r²SCAN with half a core hole predicts that an O atom (neighbours Ga at 1.89 Å (which has 4 O), Zn at 2.02 Å (4 O), Zn at 2.04 Å (4 O), In at 2.13 Å (5 O); 2.64 Å from the defect) at an O vacancy (charge +2; the missing O was bonded to 2 In and 2 Ga; nearest metals Ga at 2.2 Å, In at 2.4 Å, In at 2.5 Å, Ga at 3.0 Å and Ga at 3.3 Å) in amorphous multicomponent oxide with In, Ga and Zn cations in a mole ratio of 2:3:1 (1 eV line broadening, absolute energy scale set by the measured peak of ZnO) (remark: such values missed their lab check; a learned potential made the glass) has an O K-edge absorption onset at a cross section of 0.25 Mb of 531.85 eV, a center of mass of the O K-edge XAS spectrum between 528 and 548 eV of 538.77 eV, a photon energy of the 1st of 2 absorption maxima at the oxygen K edge of 536.1 eV and an O K-edge absorption peak energy (2nd of 2 peaks) of 543.6 eV.

PBEsol ΔSCF on r²SCAN+rVV10 geometries gives an Al atom (in AlCl2; bonded to 2 Cl, and to 2 O of the surface) of reacted AlCl3 (split into AlCl2 (on Ga and O) and Cl (on Ga)) on clean β-Ga2O3(010) surface (θ = 0.73 nm⁻²) (remark: its lab check passed, but had no case like this; the surface is metastable, as it has a lower form; its calibration, in a metal, may not carry over; other products may be lower) an Al 2p3/2 core-level binding energy (CLBE, from the surface's pre-adsorption vacuum level, aligned to one measured peak) of 80.58 eV.

harmonic transition-state theory on r²SCAN+rVV10//rev-vdW-DF2 gives H transfer from AlH2(acac)* to the Pt(111) surface, forming AlH(acac)* (acac: acetylacetonate) (remark: the same calculation in rev-vdW-DF2 missed its lab check on barriers; the saddle is mainly another motion than the bond's breaking) a decadic logarithm of the forward rate coefficient in s⁻¹ at 200 °C of 12.1, a decadic logarithm of the forward rate coefficient in s⁻¹ at 300 °C of 12.2, a decadic logarithm of the forward rate coefficient in s⁻¹ at 400 °C of 12.2 and a log10 of the reaction probability per gas-surface collision at 300 °C of -1.1.

r2SCAN gives an O atom (bonded to 1 In and 3 Zn; 3.45 Å from the defect) at an O vacancy (charge 0; the missing O was bonded to 1 In and 3 Zn; nearest metals In at 1.7 Å, Zn at 1.8 Å, Zn at 2.1 Å, Zn at 2.5 Å and In at 3.3 Å) in amorphous In-Zn mixed oxide with a molar In-to-Zn ratio of 1:3 (remark: not checked against measurements; a learned potential made the glass; it may ionize in a larger cell; with the core hole its sign may differ) an initial-state O 1s core-level shift (CLS) from the mean O binding energy in the defect-free film of -0.25 eV and an initial-state O 1s core-level shift (CLS) from the same atom's binding energy in the pristine structure of -0.07 eV.

HSE06 gives the Sr_{Hf}-Li_{i} associate in monoclinic HfO2 (charge 0, spin 1/2, about C1 symmetry, nucleus: O with 1 O at 2.11 Å and 4 Hf at 2.17 to 2.70 Å, with the most spin) (remark: this charge is never the stable one) an isotropic hyperfine parameter a for ¹⁷O of -79.6 MHz, a ¹⁷O anisotropic hfi parameter (A∥ − a)/2 of -88.4 MHz, a ¹⁷O NQCC of -8.39 MHz, a η_EFG of 0.14, a net unpaired spin inside the atomic Voronoi polyhedron of 0.541 electrons and a PAW-sphere s spin population of the atom of 0.013 electrons.

r2SCAN predicts that Na_{Si} in NiSi2 (Fm-3m) has a QTAIM atomic charge q(Na) of 0.75 e, a Na site moment, m(Na) of 0 μ_B, a relaxation volume ΔV_rel of 3.1 Å³, a minimum Na-Ni distance of 2.49 Å and a minimum Na-Si distance of 2.70 Å.

r²SCAN+rVV10 gives PH3 adsorbed on bare Nb(110) (coverage 0.81 per nm², intact) (remark: partly dissociated, with a bond stretched by over 18%; at best metastable, as a reacted form is lower in r2SCAN+rVV10) a shortest P_ads–Nb_surf bond distance of 2.49 Å, a shortest H_ads–Nb_surf bond distance of 1.91 Å and a largest Δr(P–H) upon adsorption of 0.257 Å.

HSE06 on r²SCAN geometries predicts that Be interstitial at the c-screw threading dislocation of GaN (P6_3mc) (pure screw, b = [0001] along its own line, minimum-energy core found, single defect in a cell 10.4 Å long along the line) (remark: not checked against measurements) has a thermodynamically stable defect charge state at the core, midgap Fermi level of 0.00 e, a thermodynamically stable defect charge state in bulk, midgap Fermi level of 2 e and a +2/0 charge-state transition energy at the dislocation core, referenced to the bulk valence band edge of 1.49 eV.

LAK ΔSCF on r²SCAN geometries predicts that a Ga atom (neighbours O at 1.83, 1.88 and 1.89 Å; H at 1.64 Å; nearest metal In at 3.08 Å; 1.64 Å from the defect) at an O vacancy holding two H (charge +2; as one H on metal and a hydroxyl; the missing O was bonded to 2 In and 2 Ga; nearest metals Ga at 1.7 Å, In at 2.3 Å, In at 2.4 Å, Ga at 2.6 Å and In at 3.5 Å) in amorphous In-Ga-Zn oxide (In:Ga:Zn = 3:2:1) (remark: not checked against measurements; a learned potential made the glass; without the cell's charged background, about 0.2 eV higher per unit of positive charge) has a ΔEB(Ga 2p) with respect to the pristine-film Ga average of 0.30 eV.

PBEsol (partly with r²SCAN force constants) + T-matrix predicts that Zn on B's site in BN (F-43m) (charge +1, 2 unpaired electrons) (remark: not checked against measurements; the defect's scattering is probably a little low; a charged defect's resonance can depend on the cell's size; leaves out scattering by the defect's spin or reorientation; rough, as its spin state depends on the k-points) has a lowest resonant phonon-scattering frequency, sharp or broad, from the scattering phase shifts of 6.3 THz.

HSE06 gives a Si dangling bond (backed by three Si, a model of the Pb1 centre) with Sb in place of the Si near the interface of Si4O5N2 layer on Si(001) (at a depth of 1.1 Å in the Si from interface 2) (remark: one site in one model; shallow levels aren't counted) a single stable charge state over the full range of EF in the Si gap of 0.00 e.

RPBE on r²SCAN+rVV10 geometries predicts that a shorted metal-ferroelectric-metal structure of Pca2_1 ZrO2(111) with Ru(0001) as top and bottom electrodes (6 cation planes thick, hcp Ru strained to fit the film, abrupt single-domain model, polarization counted from cubic fluorite, with 1/2 O added for each outermost cation at its top interface) (remark: not checked against measurements; such voltages were far off in lab checks, mostly with the wrong sign) has a built-in bias from the top-minus-bottom electron barrier difference at zero electric displacement of 0.30 V.

r²SCAN+rVV10 gives a freestanding (-111)-oriented monoclinic Hf0.5Zr0.5O2 (P21/c) thin film with a thickness of 6 cation layers (Hf and Zr in alternate planes, with 2 H2O taken up on each face, doped with 2 N for O and 1 O vacancy per 44 Å² cell, dopants in the second cation layer at the face with the higher vacuum level before doping) (remark: not checked against measurements; sensitive to the arrangement of H) a layer-resolved mean bond-vector change on doping, cation layer 1 from the higher-E_vac face of the pristine film of 0.15 Å, a layer-resolved mean bond-vector change on doping, cation layer 2 from the higher-E_vac face of the pristine film of 0.44 Å, a layer-resolved mean bond-vector change on doping, cation layer 3 from the higher-E_vac face of the pristine film of 0.04 Å, a layer-resolved mean bond-vector change on doping, cation layer 4 from the higher-E_vac face of the pristine film of 0.01 Å, a layer-resolved mean bond-vector change on doping, cation layer 5 from the higher-E_vac face of the pristine film of 0.01 Å and a layer-resolved mean bond-vector change on doping, cation layer 6 from the higher-E_vac face of the pristine film of 0.00 Å.

harmonic transition-state theory on r²SCAN+rVV10//rev-vdW-DF2 predicts that the reaction C2H4* → CH2CH* + H* on Al-terminated D023-ZrAl3(110) (remark: the same calculation in rev-vdW-DF2 missed its lab check on barriers) has a decadic logarithm of the forward rate coefficient in s⁻¹ at 200 °C of 1.0, a decadic logarithm of the forward rate coefficient in s⁻¹ at 300 °C of 3.1, a decadic logarithm of the forward rate coefficient in s⁻¹ at 400 °C of 4.6, a log10 of the reverse reaction rate per site in s⁻¹ at unit coverages and 300 °C of 3.8 and a log10 of the reaction probability per gas-surface collision at 300 °C of -4.4.

HSE06 on r²SCAN geometries gives an O atom (bonded to 1 Ga and 3 Zn; 3.15 Å from the defect) (the lower in coupling of 2 such) at an O vacancy (charge 0; the missing O was bonded to 1 Ga and 3 Zn; nearest metals Zn at 1.4 Å, Zn at 1.8 Å, Zn at 1.8 Å, Ga at 3.2 Å and Zn at 3.2 Å) in amorphous Ga-Zn oxide (Ga:Zn = 1:2) (remark: such values missed their lab check; a learned potential made the glass; includes a lasting rearrangement of the glass; the sign means little, as η is near 1) a ¹⁷O quadrupole coupling constant (C_Q) of -2.92 MHz.

r²SCAN on HSE06 geometries predicts that the Ga_{Si}-Cr_{i} associate in Si (charge 0, spin 5/2, about C3v symmetry, nucleus: Si with 4 Si at 2.36 Å, 4.53 Å from the atom with the most spin, mean of 3 alike) (remark: the isotropic part lacks core polarization) has a ²⁹Si Fermi contact term of -3.62 MHz and an axial spin-dipolar term b of the ²⁹Si A-tensor (A∥ = a_iso + 2b) of -0.16 MHz.

BEEF-vdW on rescaled rev-vdW-DF2 geometries predicts that outdiffusion of oxygen at the NiAl(100) surface with Al termination (O coverage 1.5 nm⁻², lowest-energy subsurface site (depth ≤ 2.15 Å) → lowest-energy adsorption site) (remark: not checked against measurements; run without spin, though it may be magnetic) has a zero-point-exclusive overall barrier height of 0.62 eV.

LAK on r²SCAN geometries predicts that an O atom (bonded to 3 In; to 4 In without the defect; 2.33 Å from the defect) at an O vacancy (charge +2; the missing O was bonded to 4 In; nearest metals In at 2.2 Å, In at 2.2 Å, In at 2.4 Å, In at 2.4 Å and In at 3.0 Å) in amorphous In-Zn oxide (In:Zn = 5:1) (remark: such values missed their lab check; a learned potential made the glass) has a ¹⁷O quadrupole coupling constant (C_Q) of 2.74 MHz.

LDA gives polar orthorhombic (Pca21) HfO2 with Tb on 6.25% of the cation sites and compensating vacancies on 1.56% of the O sites (stress-free, Hf30Tb2O63 SQS supercell, one configuration) (remark: not checked against measurements) a ⟨ε∞⟩ of 5.10.

PBEsol gives BaTiO3 perovskite ((001) layer strained to match the LaNiO3 lattice in plane, P4mm symmetry, referred to pseudocubic axes a ≤ b) (remark: the same calculation in r2SCAN+rVV10 missed its lab check; the cell is polar, so this may be a frozen ferroelectric's response; r2SCAN+rVV10 missed a lab check of how strain shifts anatase's soft mode) a soft-mode wavenumber along a of 220 cm^-1, a soft TO mode frequency for E ∥ b of 220 cm^-1, a c-axis soft-mode frequency of 157 cm^-1, a soft-mode share of the a-axis lattice permittivity of 0.76, a b-axis soft-mode contribution normalized to the b-axis ionic dielectric constant of 0.76 and a c-axis soft-mode contribution normalized to the c-axis ionic dielectric constant of 0.68.

PBEsol predicts that the band of the bend of CH bonded to two C and Ru (mixed with the C-C stretch of CH bonded to two C and Ru; the highest in wavenumber of 5 such; 2 modes per cell) at the reacting site before the step O-Ru(C5H5)* + H2O + H2O → O-Ru(OH)* + CpH + H2O (earlier: RuCp2 binds at O-H and loses Cp as CpH) on α-cristobalite SiO2(101) with 4.9 single silanols per nm² (1.6 nm² cell) (remark: not checked against measurements; rough, from few k-points) has an IR band intensity per simulation cell (sum over both field directions parallel to the surface) of 2.9 km/mol.

r²SCAN+rVV10 gives the reaction Zn-O + H2O → Zn-OH + H-O of one molecule with one Zn-O bond in a-ZnSnO3 (at one 2.06 Å bond picked as typical, with the attacked Zn bonded to 4 O, and the leaving O to 3 Zn and 1 Sn at angles of 86°, 109° and 118° to the bond, with the molecule beside it, before it reacts) (remark: a learned potential made the glass; other bonds change too) a distance between the attacked Zn and the leaving O of 2.14 Å, an internuclear distance r between the attacked zinc and the oxygen of the attacking molecule of 2.63 Å, a distance d(O–H) between the molecule's O and the H being transferred of 1.05 Å and a leaving O–transferred H separation of 2.87 Å.

PBEsol on HSE06 geometries gives C_{O} in tetragonal rutile SnO2 (charge +3, spin 1/2, about C1 symmetry, nucleus: Sn with 5 O at 2.00 to 2.04 Å, 2.81 Å from the atom with the most spin) (remark: this charge is never the stable one; a lower, rearranged state exists; the isotropic part lacks core polarization) a ¹¹⁹Sn isotropic hyperfine parameter of -839 MHz and an A_dip(¹¹⁹Sn) (A∥ = A_iso + 2A_dip) of -40.3 MHz.

PBEsol ΔSCF on r²SCAN+rVV10 geometries gives a surface As atom (bonded to 3 Ga, and to Pt of the adsorbate; 0.2 Å below the adsorbate-free surface's top heavy atom) beside intact adsorbed Pt(MeCp)Me3 on clean GaAs(110) (θ = 0.74 nm⁻²) (remark: its lab check passed, but had no case like this; partly dissociated, with a bond stretched by over 18%; its calibration, in a metal, may not carry over) an As 3d5/2 core-level binding energy (CLBE, from the surface's pre-adsorption vacuum level, aligned to one measured peak) of 45.82 eV.

PBEsol + non-self-consistent spin-orbit coupling on rescaled r²SCAN geometries predicts that a suspended (110)-oriented film, 2.97 nm in thickness, of AuAl2 (Fm-3m) (14-layer slab at 300 K, current in the [001] direction) (remark: not checked against measurements) has a ballistic conductance normalised to width of 18.5 G₀/nm, a ballistic electrical conductance divided by cross-section area of 0.483 ×10¹⁵ S/m², a ballistic conductance per unit area relative to bulk of 0.731 and a relative conductivity σ/σ_bulk (constant-τ approximation, same τ for both) of 0.453.

rev-vdW-DF2//r²SCAN+rVV10 predicts that the removal of one surface atom as GeCl(g) on Ge(100)-(2×1), with one OH and one H on each dimer, and every OH on the same side of the row, after replacing 2.3 OH per nm² by Cl (1.28 nm² cell) (remark: not checked against measurements; an upper bound) has an energy required for removal at the least strongly held site found, any ligands being taken from the surface of 4.09 eV.

HSE06 on r²SCAN geometries gives an In atom (neighbours O at 2.15, 2.16, 2.21, 2.22, 2.26 and 2.31 Å; nearest metal Zn at 2.98 Å; 5.68 Å from the defect) at an O vacancy holding one H (charge 0; as H on metal; the missing O was bonded to 1 In and 3 Zn; nearest metals Zn at 1.9 Å, Zn at 2.2 Å, Zn at 2.2 Å, In at 2.7 Å and Zn at 3.1 Å) in amorphous In-Zn oxide (In:Zn = 1:5) (remark: a learned potential made the glass; it may ionize in a larger cell; this form is never the stable one in HSE06) an integrated s spin density within the atom's PAW sphere of 0.002 electrons, a p contribution to the atom's net spin in its projector augmented-wave (PAW) sphere of 0.000 electrons and a nd↑ − nd↓ in the atom's PAW sphere of 0.000 electrons.

r2SCAN predicts that an O atom (bonded to 1 In and 3 Zn; 2.09 Å from the defect) at interstitial H (charge -1; as a hydroxyl; nearest metals Zn at 2.5 Å, In at 2.5 Å, Zn at 2.5 Å, In at 2.6 Å and Zn at 2.6 Å) in amorphous InGaZnO4 (cooled at 3 K/ps) (remark: not checked against measurements; a learned potential made the glass; it may ionize in a larger cell; metals trap two of the electrons, and in HSE06 such forms are almost never as stable as charge +1; includes a lasting rearrangement of the glass; without the cell's charged background, about 0.2 eV higher per unit of positive charge; with the core hole its sign may differ) has an initial-state O 1s core-level shift (CLS) from the mean O binding energy in the defect-free film of -0.04 eV and an initial-state O 1s core-level shift (CLS) from the same atom's binding energy in the pristine structure of 0.03 eV.

r²SCAN with semicore states predicts that an O atom (bonded to 2 Ga and 1 Zn at 1.83 to 1.93 Å) (the higher in coupling of 2 such) in amorphous Ga-Zn mixed oxide with a molar Ga-to-Zn ratio of 2:1 (defect-free, melt-quenched sample 8) (remark: such values missed their lab check; a learned potential made the glass) has a ¹⁷O quadrupole coupling constant (C_Q) of 5.29 MHz.

HISS predicts that Ir_{Ga} in GaP (total magnetic moment 0 μB for q = +2 and 1 μB for q = +1) (remark: such values missed their lab check) has an energy released on relaxing charge state +2 from the equilibrium geometry of charge state +1 to its own of 0.21 eV, a Huang–Rhys factor on the q = +2 potential energy surface, starting from the q = +1 structure of 10, a ħω_eff, charge state q = +2, along the +2/+1 configuration coordinate of 18 meV, an energy released on relaxing charge state +1 from the equilibrium geometry of charge state +2 to its own of 0.22 eV, a Huang–Rhys factor on the q = +1 potential energy surface, starting from the q = +2 structure of 11 and a ħω_eff, charge state q = +1, along the +2/+1 configuration coordinate of 20 meV.

PBEsol on HSE06 geometries gives Au_{Si} in 3C-SiC (3C polytype, charge -1, spin 1, about C3v symmetry, nucleus: Si with 4 C at 1.83 to 1.89 Å, 3.16 Å from the atom with the most spin, mean of 3 alike) (remark: the ground state is unsure) a net unpaired spin inside the atomic Voronoi polyhedron of 0.006 electrons.

r²SCAN molecular dynamics predicts that the recoil ejection of H from the surface of clean Cu(111) + 13.7 H/nm² (outermost surface H, 3-fold coordinated to Cu, kicked straight out along the normal, lateral cell area 0.66 nm², 0 K) (remark: not checked against measurements) has an estimated kinetic energy remaining in the outward motion of H once free of the surface, given a recoil of 2.76 eV of 0.07 eV and an estimated kinetic energy remaining in the outward motion of H once free of the surface, given a recoil of 4.046 eV of 1.36 eV.